Relaxed structures from a DFT study of the ligand transfer O* + PCl3 → O-PCl2* + Cl*, which hands Cl to a top Zr atom (originally bonded to 6 O) on bare monoclinic ZrO2(-111)

They can include metastable forms and reference structures, such as a clean host or a free molecule. Learned potentials proposed many of the starting structures, and made any amorphous part.

A slab (Cl3O72PZr36), relaxed in r2SCAN+rVV10 with the first 36 atoms held:
112
Lattice="11.9703 0 0 -4.9808 11.1149 0 0 0 25" pbc="T T F"
O 8.003 3.232 6
O 2.352 6.937 6
O -3.298 10.642 6
O 10.682 0.442 6.446
O 5.031 4.147 6.446
O -0.619 7.852 6.446
O 4.436 0.532 6.537
O -1.214 4.237 6.537
O 5.106 7.942 6.537
O 8.232 0.659 6.927
Zr 9.528 2.347 6.899
O 2.582 4.364 6.927
Zr 3.877 6.052 6.899
O -3.069 8.069 6.927
Zr -1.773 9.757 6.899
O 1.8 2.027 7.142
O 8.12 5.732 7.142
O 2.47 9.437 7.142
Zr 3.832 2.599 7.155
Zr -1.819 6.304 7.155
Zr 4.501 10.009 7.155
Zr 6.307 0.128 7.431
Zr 0.589 0.353 7.428
Zr 0.657 3.833 7.431
Zr 6.909 4.058 7.428
Zr 6.976 7.538 7.431
Zr 1.258 7.763 7.428
O 5.876 2.143 7.948
O 0.226 5.848 7.948
O 6.546 9.553 7.948
O -0.562 2.257 8.149
O 5.758 5.962 8.149
O 0.108 9.667 8.149
O 8.593 3.098 8.498
O 2.943 6.803 8.498
O -2.708 10.508 8.498
O 3.771 2.953 9.14
O -1.883 6.636 9.136
O 4.442 10.357 9.14
O 6.693 0.21 9.514
O 1.04 3.91 9.519
O 7.358 7.626 9.507
O 0.247 0.309 9.738
O 6.56 4.004 9.735
O 0.913 7.711 9.735
Zr 5.537 2.07 10.05
Zr -0.098 5.772 10.058
Zr 6.205 9.476 10.051
O 4.259 0.469 10.219
O 4.915 7.885 10.218
Zr -0.288 2.291 10.323
O -1.386 4.171 10.272
Zr 6.048 5.998 10.283
Zr 0.396 9.695 10.292
Zr 8.613 3.597 10.512
Zr 2.958 7.297 10.532
Zr -2.68 11 10.489
O 9.724 1.718 10.573
O 4.097 5.427 10.596
O -1.57 9.139 10.565
Zr -2.853 7.541 10.748
Zr 8.447 0.118 10.761
Zr 2.803 3.855 10.764
O 1.795 1.886 11.077
O 8.105 5.586 11.063
O 2.451 9.288 11.077
O 7.297 1.977 11.302
O 1.65 5.677 11.304
O -4.004 9.396 11.292
O -1.074 6.716 11.635
O 4.563 2.947 11.666
O 5.253 10.381 11.669
O 6.084 6.534 12.286
O 0.396 10.14 12.328
O -0.283 2.629 12.384
O -2.404 11.055 12.634
O 8.926 3.623 12.666
O 3.206 7.322 12.687
O -3.185 7.471 12.839
O 8.098 0.025 12.853
O 2.449 3.73 12.865
Zr 1.515 1.755 13.255
Zr 7.68 2.032 13.383
Zr 7.728 5.555 13.363
Zr 2.102 9.208 13.387
Zr -3.618 9.471 13.383
Zr 2.025 5.723 13.47
Zr 4.525 3.295 13.649
O 6.561 3.852 13.632
O 0.011 5.156 13.63
Zr -1.145 6.992 13.622
Zr 5.187 10.708 13.656
O 0.262 0.177 13.763
O 0.887 7.514 13.761
O 5.766 1.513 13.89
Zr -1.294 3.593 13.909
Zr 5.129 7.252 13.889
O 6.434 8.949 13.851
Zr -0.504 10.927 13.937
O 4.045 5.338 14.126
O 9.563 1.622 14.248
O 3.304 1.721 14.346
O -2.372 5.481 14.313
O -1.748 9.082 14.26
O 3.989 9.153 14.341
O 6.663 6.383 14.787
O 1.022 10.057 14.814
O 0.488 2.742 14.865
Cl 1.87 4.913 16.08
P 0.765 2.978 16.521
Cl -1.325 3.714 16.583
Cl 0.862 3.671 18.721

A slab (Cl3O72PZr36), relaxed in r2SCAN+rVV10 with the first 36 atoms held:
112
Lattice="11.9703 0 0 -4.9808 11.1149 0 0 0 25" pbc="T T F"
O 8.003 3.232 6
O 2.352 6.937 6
O -3.298 10.642 6
O 10.682 0.442 6.446
O 5.031 4.147 6.446
O -0.619 7.852 6.446
O 4.436 0.532 6.537
O -1.214 4.237 6.537
O 5.106 7.942 6.537
O 8.232 0.659 6.927
Zr 9.528 2.347 6.899
O 2.582 4.364 6.927
Zr 3.877 6.052 6.899
O -3.069 8.069 6.927
Zr -1.773 9.757 6.899
O 1.8 2.027 7.142
O 8.12 5.732 7.142
O 2.47 9.437 7.142
Zr 3.832 2.599 7.155
Zr -1.819 6.304 7.155
Zr 4.501 10.009 7.155
Zr 6.307 0.128 7.431
Zr 0.589 0.353 7.428
Zr 0.657 3.833 7.431
Zr 6.909 4.058 7.428
Zr 6.976 7.538 7.431
Zr 1.258 7.763 7.428
O 5.876 2.143 7.948
O 0.226 5.848 7.948
O 6.546 9.553 7.948
O -0.562 2.257 8.149
O 5.758 5.962 8.149
O 0.108 9.667 8.149
O 8.593 3.098 8.498
O 2.943 6.803 8.498
O -2.708 10.508 8.498
O 3.775 2.955 9.135
O -1.874 6.66 9.138
O 4.444 10.372 9.142
O 6.697 0.216 9.514
O 1.039 3.921 9.508
O 7.364 7.623 9.511
O 0.241 0.303 9.738
O 6.562 4.005 9.739
O 0.913 7.715 9.738
Zr -0.11 5.772 10.049
Zr 5.545 2.066 10.05
Zr 6.207 9.479 10.051
O 4.253 0.472 10.206
O -1.405 4.179 10.204
O 4.92 7.88 10.194
Zr -0.278 2.291 10.288
Zr 6.042 5.994 10.288
Zr 0.394 9.701 10.29
Zr 8.615 3.601 10.524
Zr 2.968 7.318 10.515
Zr -2.682 11.017 10.514
O 9.743 1.722 10.618
O 4.089 5.429 10.601
O -1.562 9.129 10.598
Zr 2.798 3.835 10.749
Zr 8.453 0.125 10.776
Zr -2.852 7.536 10.753
O 1.781 1.891 11.068
O 8.102 5.591 11.073
O 2.451 9.307 11.078
O 7.296 1.978 11.309
O 1.645 5.685 11.293
O -4.003 9.388 11.293
O 4.553 2.95 11.653
O -1.082 6.65 11.672
O 5.227 10.333 11.675
O -0.23 2.839 12.298
O 6.071 6.514 12.308
O 0.406 10.186 12.311
O 3.254 7.341 12.645
O 8.899 3.641 12.685
O -2.388 11.05 12.652
O 8.119 0.059 12.889
O 2.467 3.763 12.855
O -3.187 7.463 12.853
Zr 1.437 1.838 13.363
Zr 7.663 2.072 13.405
Zr 7.755 5.547 13.374
Zr 2.046 5.781 13.37
Zr 2.102 9.255 13.384
Zr -3.614 9.474 13.37
O 0.229 0.165 13.615
Zr 4.495 3.299 13.634
O 6.522 3.875 13.636
Zr -1.139 7.026 13.651
O 0.898 7.584 13.672
Zr 5.196 10.679 13.675
O 5.72 1.532 13.797
Zr -1.154 3.604 13.894
O 0.123 5.26 13.897
Zr 5.132 7.243 13.912
O 6.445 8.939 13.912
Zr -0.525 10.962 13.9
O 9.635 1.653 14.206
O 3.905 5.377 14.273
O -1.748 9.07 14.273
O 3.298 1.754 14.365
O -2.332 5.478 14.357
O 3.979 9.122 14.352
O 0.345 2.662 14.801
O 6.661 6.358 14.807
O 1.008 10.098 14.807
Cl 7.662 1.892 16.285
P 9.761 2.148 16.447
Cl 10.421 0.166 16.558
Cl 9.788 2.481 18.509

A slab (Cl3O72PZr36), relaxed in r2SCAN+rVV10 with the first 36 atoms held:
112
Lattice="11.9703 0 0 -4.9808 11.1149 0 0 0 25" pbc="T T F"
O 8.003 3.232 6
O 2.352 6.937 6
O -3.298 10.642 6
O 10.682 0.442 6.446
O 5.031 4.147 6.446
O -0.619 7.852 6.446
O 4.436 0.532 6.537
O -1.214 4.237 6.537
O 5.106 7.942 6.537
O 8.232 0.659 6.927
Zr 9.528 2.347 6.899
O 2.582 4.364 6.927
Zr 3.877 6.052 6.899
O -3.069 8.069 6.927
Zr -1.773 9.757 6.899
O 1.8 2.027 7.142
O 8.12 5.732 7.142
O 2.47 9.437 7.142
Zr 3.832 2.599 7.155
Zr -1.819 6.304 7.155
Zr 4.501 10.009 7.155
Zr 6.307 0.128 7.431
Zr 0.589 0.353 7.428
Zr 0.657 3.833 7.431
Zr 6.909 4.058 7.428
Zr 6.976 7.538 7.431
Zr 1.258 7.763 7.428
O 5.876 2.143 7.948
O 0.226 5.848 7.948
O 6.546 9.553 7.948
O -0.562 2.257 8.149
O 5.758 5.962 8.149
O 0.108 9.667 8.149
O 8.593 3.098 8.498
O 2.943 6.803 8.498
O -2.708 10.508 8.498
O 3.777 2.956 9.138
O -1.877 6.656 9.141
O 4.443 10.361 9.138
O 6.694 0.215 9.511
O 1.04 3.922 9.513
O 7.364 7.623 9.511
O 0.239 0.302 9.739
O 6.562 4.006 9.738
O 0.91 7.711 9.737
Zr 5.543 2.068 10.049
Zr 6.212 9.476 10.048
Zr -0.113 5.776 10.056
O 4.252 0.473 10.202
O -1.399 4.175 10.215
O 4.92 7.881 10.205
Zr -0.279 2.292 10.297
Zr 6.041 5.995 10.285
Zr 0.392 9.699 10.288
Zr 8.62 3.603 10.521
Zr 2.966 7.311 10.518
Zr -2.683 11.02 10.512
O 9.735 1.719 10.599
O 4.089 5.425 10.6
O -1.562 9.133 10.6
Zr 8.449 0.122 10.757
Zr 2.798 3.832 10.754
Zr -2.844 7.535 10.764
O 1.781 1.895 11.06
O 8.094 5.594 11.075
O 2.448 9.297 11.07
O 7.298 1.978 11.3
O 1.647 5.682 11.298
O -4.003 9.386 11.294
O 4.565 2.942 11.669
O -1.084 6.655 11.675
O 5.234 10.35 11.668
O -0.269 2.765 12.324
O 6.055 6.497 12.311
O 0.415 10.208 12.308
O -2.404 11.06 12.647
O 8.906 3.644 12.671
O 3.248 7.34 12.661
O 8.109 0.044 12.856
O 2.461 3.752 12.854
O -3.186 7.46 12.865
Zr 1.439 1.829 13.362
Zr 7.688 2.06 13.378
Zr 7.738 5.54 13.355
Zr 2.026 5.763 13.377
Zr 2.1 9.248 13.378
Zr -3.622 9.479 13.369
O 0.22 0.157 13.67
Zr 4.508 3.294 13.651
O 6.539 3.867 13.666
Zr -1.14 7.017 13.68
O 0.889 7.569 13.661
Zr 5.177 10.702 13.651
O 5.765 1.532 13.888
O 0.088 5.225 13.864
Zr 5.127 7.252 13.912
O 6.425 8.934 13.884
Zr -0.52 10.961 13.905
Zr -1.178 3.532 13.95
O 9.557 1.635 14.27
O 3.896 5.361 14.276
O -1.755 9.098 14.257
O 3.316 1.745 14.356
O -2.375 5.466 14.378
O 3.975 9.154 14.364
O 0.371 2.647 14.805
O 6.659 6.364 14.807
O 0.999 10.065 14.807
Cl -0.851 6.983 16.587
Cl -1.693 3.873 16.858
P -2.557 5.784 16.932
Cl -2.585 5.972 18.993

A slab (Cl3O72PZr36), relaxed in r2SCAN+rVV10 with the first 36 atoms held:
112
Lattice="11.9703 0 0 -4.9808 11.1149 0 0 0 25" pbc="T T F"
O 8.003 3.232 6
O 2.352 6.937 6
O -3.298 10.642 6
O 10.682 0.442 6.446
O 5.031 4.147 6.446
O -0.619 7.852 6.446
O 4.436 0.532 6.537
O -1.214 4.237 6.537
O 5.106 7.942 6.537
O 8.232 0.659 6.927
Zr 9.528 2.347 6.899
O 2.582 4.364 6.927
Zr 3.877 6.052 6.899
O -3.069 8.069 6.927
Zr -1.773 9.757 6.899
O 1.8 2.027 7.142
O 8.12 5.732 7.142
O 2.47 9.437 7.142
Zr 3.832 2.599 7.155
Zr -1.819 6.304 7.155
Zr 4.501 10.009 7.155
Zr 6.307 0.128 7.431
Zr 0.589 0.353 7.428
Zr 0.657 3.833 7.431
Zr 6.909 4.058 7.428
Zr 6.976 7.538 7.431
Zr 1.258 7.763 7.428
O 5.876 2.143 7.948
O 0.226 5.848 7.948
O 6.546 9.553 7.948
O -0.562 2.257 8.149
O 5.758 5.962 8.149
O 0.108 9.667 8.149
O 8.593 3.098 8.498
O 2.943 6.803 8.498
O -2.708 10.508 8.498
O 3.775 2.977 9.124
O -1.875 6.649 9.139
O 4.445 10.381 9.143
O 6.701 0.206 9.512
O 1.037 3.919 9.516
O 7.364 7.631 9.507
O 0.246 0.313 9.737
O 6.554 4.008 9.734
O 0.923 7.721 9.737
Zr 6.202 9.486 10.047
Zr 5.554 2.065 10.053
Zr -0.105 5.775 10.052
O 4.258 0.461 10.171
O 4.912 7.889 10.177
Zr -0.294 2.306 10.324
O -1.391 4.175 10.261
Zr 6.057 6.001 10.296
Zr 0.399 9.704 10.288
Zr 8.591 3.595 10.519
Zr 2.969 7.323 10.524
Zr -2.671 10.995 10.472
O 9.744 1.728 10.6
O 4.11 5.433 10.642
O -1.563 9.134 10.582
Zr 2.806 3.859 10.732
Zr 8.442 0.147 10.785
Zr -2.859 7.534 10.757
O 1.786 1.885 11.06
O 8.118 5.591 11.058
O 2.463 9.313 11.092
O 7.308 1.977 11.285
O 1.652 5.693 11.304
O -3.997 9.402 11.294
O 4.465 2.855 11.621
O -1.062 6.697 11.648
O 5.251 10.37 11.674
O 6.137 6.666 12.266
O 0.423 10.196 12.317
O -0.226 2.73 12.407
O -2.359 11.07 12.61
O 8.966 3.629 12.668
O 3.231 7.358 12.665
O 8.118 0.09 12.9
O 2.46 3.748 12.859
O -3.175 7.473 12.852
O 6.456 3.939 13.127
Zr 1.581 1.748 13.199
Zr 7.723 5.546 13.389
Zr 2.038 5.755 13.416
Zr 2.128 9.253 13.382
Zr -3.591 9.476 13.373
Zr 7.693 2.098 13.484
Zr 4.541 3.345 13.575
Zr -1.119 7.015 13.624
Zr 5.23 10.735 13.65
O 0.315 0.207 13.718
O 0.915 7.551 13.74
O 0.074 5.164 13.768
O 5.758 1.588 13.862
Zr -1.332 3.596 13.896
Zr 5.141 7.296 13.862
O 6.485 8.979 13.935
Zr -0.48 10.974 13.921
O 4.015 5.375 14.126
O 9.773 1.612 14.172
O 3.304 1.738 14.346
O -2.323 5.506 14.288
O -1.723 9.103 14.253
O 4.009 9.172 14.335
O 6.617 6.345 14.786
O 1.039 10.105 14.81
O 0.56 2.69 14.963
Cl 7.839 3.336 15.676
Cl 1.997 4.886 16.271
P 0.845 3.062 16.439
Cl -1.048 3.942 16.817

A slab (Cl3O72PZr36), relaxed in r2SCAN+rVV10 with the first 36 atoms held:
112
Lattice="11.9703 0 0 -4.9808 11.1149 0 0 0 25" pbc="T T F"
O 8.003 3.232 6
O 2.352 6.937 6
O -3.298 10.642 6
O 10.682 0.442 6.446
O 5.031 4.147 6.446
O -0.619 7.852 6.446
O 4.436 0.532 6.537
O -1.214 4.237 6.537
O 5.106 7.942 6.537
O 8.232 0.659 6.927
Zr 9.528 2.347 6.899
O 2.582 4.364 6.927
Zr 3.877 6.052 6.899
O -3.069 8.069 6.927
Zr -1.773 9.757 6.899
O 1.8 2.027 7.142
O 8.12 5.732 7.142
O 2.47 9.437 7.142
Zr 3.832 2.599 7.155
Zr -1.819 6.304 7.155
Zr 4.501 10.009 7.155
Zr 6.307 0.128 7.431
Zr 0.589 0.353 7.428
Zr 0.657 3.833 7.431
Zr 6.909 4.058 7.428
Zr 6.976 7.538 7.431
Zr 1.258 7.763 7.428
O 5.876 2.143 7.948
O 0.226 5.848 7.948
O 6.546 9.553 7.948
O -0.562 2.257 8.149
O 5.758 5.962 8.149
O 0.108 9.667 8.149
O 8.593 3.098 8.498
O 2.943 6.803 8.498
O -2.708 10.508 8.498
O 3.781 2.982 9.12
O -1.871 6.66 9.14
O 4.448 10.393 9.145
O 6.705 0.209 9.512
O 1.036 3.924 9.512
O 7.367 7.632 9.509
O 0.242 0.312 9.739
O 6.554 4.01 9.734
O 0.924 7.725 9.737
Zr -0.109 5.778 10.048
Zr 5.557 2.064 10.054
Zr 6.199 9.492 10.055
O 4.255 0.461 10.153
O -1.4 4.18 10.227
O 4.913 7.889 10.159
Zr -0.295 2.311 10.315
Zr 6.058 6.006 10.301
Zr 0.402 9.708 10.287
Zr 8.59 3.604 10.519
Zr 2.976 7.335 10.518
Zr -2.668 10.993 10.472
O 9.752 1.735 10.623
O -1.554 9.128 10.597
Zr 2.812 3.86 10.716
O 4.111 5.436 10.652
Zr 8.45 0.147 10.793
Zr -2.859 7.53 10.759
O 1.785 1.886 11.041
O 8.11 5.6 11.057
O 2.465 9.319 11.089
O 7.311 1.982 11.284
O 1.652 5.699 11.289
O -3.991 9.394 11.288
O 4.457 2.845 11.618
O -1.066 6.659 11.672
O 5.231 10.347 11.691
O 6.127 6.682 12.276
O 0.44 10.237 12.304
O -0.197 2.835 12.386
O -2.335 11.072 12.604
O 8.958 3.662 12.667
O 3.262 7.369 12.654
O 2.469 3.757 12.836
O 8.122 0.106 12.914
O -3.181 7.473 12.856
O 6.428 3.968 13.092
Zr 1.59 1.761 13.17
Zr 7.719 5.552 13.392
Zr 2.036 5.773 13.367
Zr 2.138 9.274 13.376
Zr -3.598 9.477 13.359
O 0.294 0.214 13.522
Zr 7.689 2.123 13.469
Zr 4.531 3.355 13.576
Zr -1.115 7.037 13.642
O 0.912 7.582 13.665
Zr 5.232 10.761 13.684
O 5.749 1.607 13.85
Zr -1.313 3.609 13.893
Zr 5.139 7.318 13.879
Zr -0.475 10.992 13.907
O 0.146 5.19 13.954
O 6.492 8.992 13.966
O 9.758 1.667 14.13
O 3.91 5.379 14.226
O -1.719 9.098 14.241
O 3.298 1.744 14.333
O -2.306 5.504 14.287
O 4.009 9.18 14.345
O 6.6 6.34 14.79
O 1.036 10.108 14.802
O 0.504 2.539 14.948
Cl 7.738 3.367 15.654
P 0.434 2.213 16.467
Cl 11.354 0.328 16.551
Cl -1.185 3.521 16.871

A slab (Cl3O72PZr36), relaxed in r2SCAN+rVV10 with the first 36 atoms held:
112
Lattice="11.9703 0 0 -4.9808 11.1149 0 0 0 25" pbc="T T F"
O 8.003 3.232 6
O 2.352 6.937 6
O -3.298 10.642 6
O 10.682 0.442 6.446
O 5.031 4.147 6.446
O -0.619 7.852 6.446
O 4.436 0.532 6.537
O -1.214 4.237 6.537
O 5.106 7.942 6.537
O 8.232 0.659 6.927
Zr 9.528 2.347 6.899
O 2.582 4.364 6.927
Zr 3.877 6.052 6.899
O -3.069 8.069 6.927
Zr -1.773 9.757 6.899
O 1.8 2.027 7.142
O 8.12 5.732 7.142
O 2.47 9.437 7.142
Zr 3.832 2.599 7.155
Zr -1.819 6.304 7.155
Zr 4.501 10.009 7.155
Zr 6.307 0.128 7.431
Zr 0.589 0.353 7.428
Zr 0.657 3.833 7.431
Zr 6.909 4.058 7.428
Zr 6.976 7.538 7.431
Zr 1.258 7.763 7.428
O 5.876 2.143 7.948
O 0.226 5.848 7.948
O 6.546 9.553 7.948
O -0.562 2.257 8.149
O 5.758 5.962 8.149
O 0.108 9.667 8.149
O 8.593 3.098 8.498
O 2.943 6.803 8.498
O -2.708 10.508 8.498
O 3.779 2.976 9.122
O -1.874 6.656 9.14
O 4.445 10.384 9.142
O 6.701 0.21 9.511
O 1.036 3.921 9.514
O 7.368 7.63 9.51
O 0.243 0.312 9.738
O 6.555 4.009 9.737
O 0.922 7.725 9.735
Zr -0.109 5.778 10.047
Zr 6.205 9.488 10.047
Zr 5.556 2.064 10.054
O 4.254 0.462 10.16
O -1.396 4.177 10.24
O 4.916 7.888 10.168
Zr -0.297 2.311 10.322
Zr 6.058 6.002 10.301
Zr 0.397 9.707 10.289
Zr 8.593 3.599 10.524
Zr 2.975 7.333 10.516
Zr -2.671 10.995 10.475
O 9.746 1.73 10.607
O 4.11 5.433 10.645
O -1.558 9.13 10.595
Zr 2.811 3.856 10.721
Zr 8.443 0.149 10.783
Zr -2.859 7.53 10.763
O 1.779 1.885 11.052
O 8.114 5.593 11.066
O 2.46 9.317 11.089
O 7.307 1.981 11.29
O 1.653 5.7 11.286
O -3.996 9.398 11.294
O 4.469 2.851 11.624
O -1.062 6.673 11.662
O 5.24 10.359 11.671
O 6.123 6.653 12.28
O 0.433 10.24 12.309
O -0.224 2.785 12.401
O -2.353 11.07 12.612
O 8.969 3.632 12.671
O 3.262 7.364 12.65
O 2.465 3.757 12.834
O 8.12 0.098 12.899
O -3.179 7.473 12.858
O 6.445 3.945 13.144
Zr 1.57 1.756 13.189
Zr 7.727 5.542 13.399
Zr 2.039 5.771 13.364
Zr 2.134 9.27 13.374
Zr -3.593 9.476 13.372
Zr 7.698 2.107 13.482
Zr 4.528 3.352 13.582
Zr -1.111 7.033 13.634
Zr 5.229 10.736 13.647
O 0.3 0.2 13.651
O 0.917 7.58 13.671
O 5.761 1.608 13.894
Zr -1.322 3.59 13.935
O 0.138 5.192 13.914
Zr 5.139 7.3 13.881
O 6.483 8.973 13.945
Zr -0.477 10.989 13.919
O 9.778 1.612 14.157
O 3.92 5.374 14.22
O -1.715 9.1 14.246
O 3.3 1.754 14.331
O -2.299 5.506 14.267
O 4.005 9.175 14.339
O 6.608 6.334 14.795
O 1.037 10.106 14.804
O 0.549 2.638 14.918
Cl 7.937 3.388 15.652
P 1.054 3.288 16.252
Cl -0.886 3.983 16.829
Cl 1.242 1.642 17.497

A slab (Cl3O72PZr36), relaxed in r2SCAN+rVV10 with the first 36 atoms held:
112
Lattice="11.9703 0 0 -4.9808 11.1149 0 0 0 25" pbc="T T F"
O 8.003 3.232 6
O 2.352 6.937 6
O -3.298 10.642 6
O 10.682 0.442 6.446
O 5.031 4.147 6.446
O -0.619 7.852 6.446
O 4.436 0.532 6.537
O -1.214 4.237 6.537
O 5.106 7.942 6.537
O 8.232 0.659 6.927
Zr 9.528 2.347 6.899
O 2.582 4.364 6.927
Zr 3.877 6.052 6.899
O -3.069 8.069 6.927
Zr -1.773 9.757 6.899
O 1.8 2.027 7.142
O 8.12 5.732 7.142
O 2.47 9.437 7.142
Zr 3.832 2.599 7.155
Zr -1.819 6.304 7.155
Zr 4.501 10.009 7.155
Zr 6.307 0.128 7.431
Zr 0.589 0.353 7.428
Zr 0.657 3.833 7.431
Zr 6.909 4.058 7.428
Zr 6.976 7.538 7.431
Zr 1.258 7.763 7.428
O 5.876 2.143 7.948
O 0.226 5.848 7.948
O 6.546 9.553 7.948
O -0.562 2.257 8.149
O 5.758 5.962 8.149
O 0.108 9.667 8.149
O 8.593 3.098 8.498
O 2.943 6.803 8.498
O -2.708 10.508 8.498
O 3.769 2.962 9.14
O -1.874 6.658 9.13
O 4.448 10.376 9.137
O 6.699 0.22 9.512
O 1.045 3.912 9.52
O 7.362 7.63 9.507
O 0.251 0.319 9.73
O 6.556 4.01 9.737
O 0.91 7.714 9.746
Zr 5.538 2.074 10.043
Zr 6.208 9.481 10.043
Zr -0.089 5.773 10.057
O 4.254 0.465 10.177
O -1.391 4.166 10.216
O 4.916 7.891 10.198
Zr -0.295 2.302 10.309
Zr 6.039 6.016 10.307
Zr 0.408 9.702 10.304
Zr 8.607 3.615 10.504
Zr 2.957 7.31 10.537
Zr -2.668 10.997 10.477
O 9.735 1.733 10.602
O 4.097 5.428 10.597
O -1.546 9.126 10.622
Zr -2.856 7.528 10.739
Zr 8.445 0.128 10.759
Zr 2.802 3.872 10.77
O 1.789 1.883 11.073
O 8.082 5.599 11.066
O 2.471 9.304 11.072
O 7.3 1.994 11.3
O 1.655 5.681 11.305
O -3.996 9.405 11.283
O -1.148 6.583 11.636
O 4.544 2.918 11.662
O 5.271 10.398 11.651
O 6.063 6.568 12.322
O 0.473 10.291 12.303
O -0.241 2.751 12.398
O 8.96 3.645 12.644
O -2.371 11.068 12.618
O 3.286 7.338 12.66
O -3.181 7.486 12.84
O 8.134 0.071 12.856
O 2.426 3.743 12.879
Zr 1.577 1.757 13.206
O 0.812 7.603 13.302
Zr 7.701 2.057 13.379
Zr 7.699 5.598 13.373
Zr 2.131 9.213 13.404
Zr -3.61 9.475 13.365
Zr 2.066 5.793 13.486
Zr 4.547 3.293 13.636
O 6.583 3.865 13.585
Zr -1.133 7.034 13.597
Zr 5.23 10.754 13.621
O 0.295 0.215 13.719
Zr -1.308 3.641 13.878
O 0.107 5.226 13.913
O 6.468 8.973 13.887
Zr -0.47 10.947 13.917
O 5.814 1.531 13.97
Zr 5.076 7.278 13.974
O 4.094 5.246 14.057
O -1.727 9.085 14.239
O 3.311 1.712 14.347
O 9.606 1.713 14.271
O -2.363 5.475 14.291
O 4.058 9.251 14.279
O 6.652 6.395 14.822
O 1.005 10.013 14.815
O 0.482 2.639 14.934
Cl 2.626 7.119 15.653
P 0.485 2.557 16.492
Cl -1.308 3.77 16.731
Cl 1.916 3.969 16.994
